rhombohedral NbWS₄ (R3̄m) (periodic 2/2 multilayer) was studied in rev-vdW-DF2, where its N(E) within ~0.4 eV of EF equals 0.463 states/eV per atom.
Within rMS-RPBEl, orthorhombic Ru₂CuAl₃ (Cmmm) is found to have a N(E) within ~0.4 eV of EF of 0.296 states/eV per atom.
hexagonal close-packed Ta was studied in HSE06 hybrid DFT, where its N(E) within ~0.4 eV of EF equals 1.066 states/eV per atom.
rhombohedral K₂TaNbO₆ (R3m) (periodic 1/1 multilayer) was studied in MS0, where its absorption edge at α = 10 μm⁻¹ equals 3.854 eV, its reflectance at 589 nm equals 15.56 %, its n at 589 nm equals 2.303, its optical constant k at λ = 589 nm equals 0.000, its n at 193 nm equals 1.068 and its optical constant k at λ = 193 nm equals 1.561. Measurements on KTa0.5Nb0.5O3 (alloy) find a refractive index of 2.275 (film, at 488 nm).
Within vdW-DF-cx, orthorhombic Co₂Cu₂NiAg (Amm2) (periodic 1/1 multilayer) (remark: doubtful: it includes the strain energy of another functional's geometry) is found to have a formation energy from the elements of 0.30 eV atom⁻¹.
Within rVV10, monoclinic CuAuS₂F₂ (P2/m) (periodic 1/1 multilayer) is found to have a N(E) within ~0.4 eV of EF of 0.594 states/eV per atom.
Within HSE06 hybrid DFT, orthorhombic VRh (Cmmm) is found to have a formation energy from the elements of -0.58 eV atom⁻¹.
monoclinic BaCaZn₂Bi₂H₂ (Pm) (periodic 2/2 multilayer) was studied in PET-OMAD-S+D3(BJ) (machine-learned potential), where its formation energy from the elements equals -0.54 eV atom⁻¹.
monoclinic MgZnPN₃ (Cm) (periodic 1/1 multilayer) was studied in N12, where its average electronic part of the relative permittivity equals 4.614 and its n∞ (orientational average) equals 2.148.
hexagonal CoPtNi (P6̄m2) was studied in DFT (PBEsol) (remark: doubtful), where its magneto-crystalline anisotropy energy per atom (positive values indicate an easy axis) equals -1.703 meV per atom and its magnetocrystalline anisotropy energy per unit volume (positive values favor an easy axis) equals -22.36 MJ/m³.
rhombohedral PdPtZn₂O₄ (R3̄m) (periodic 1/1 multilayer) was studied in r2SCAN meta-GGA, where its mass density equals 8.962 g/cc, its mean nearest-neighbour (NN) spacing equals 1.952 Å, its a-axis lattice constant equals 2.954 Å, its unit cell dimension c equals 36.50 Å, its mean Pd–neighbor distance (2 nearest neighbors) equals 1.940 Å and its mean Pt–neighbor distance (2 nearest neighbors) equals 1.924 Å.
Within PBEsol+DMFT, monoclinic Ti₂AlInN (P2/c) (periodic 2/2 multilayer) is found to have a largest screened d-shell local moment in the paramagnetic phase of 0.120 Bohr magnetons, a largest instantaneous d-electron local moment of 1.559 Bohr magnetons and a mass enhancement factor of 1.158.
cubic Pt₃Au (Pm3̄m) was studied in MACE-MPA-0 (machine-learned potential), where its V/N equals 16.1 Å³/atom.
Within SevenNet-0 (machine-learned potential), tetragonal Ba₄CuAuAs₂ (P4/mmm) (periodic 1/1 multilayer) is found to have a Hill shear modulus of 10.55 GPa, a VRH-averaged elastic modulus E of 28.23 GPa, a Poisson's ratio from the Hill-averaged bulk and shear moduli of 0.338, a longitudinal sound speed in the polycrystalline material of 2.649 km s⁻¹, a shear sound speed (polycrystalline) of 1.311 km s⁻¹ and a θD from elastic constants of 137.3 K.
ScNbCN (P-3m1) (4 + 4 superlattice) was studied in PET-OMat-S (machine-learned potential), where its V/N equals 11.5 Å³/atom.
Within r2SCAN meta-GGA, Zr2Pd4ZnGa (P-3m1) (1 + 1 superlattice) is found to have a V/N of 17.0 Å³/atom.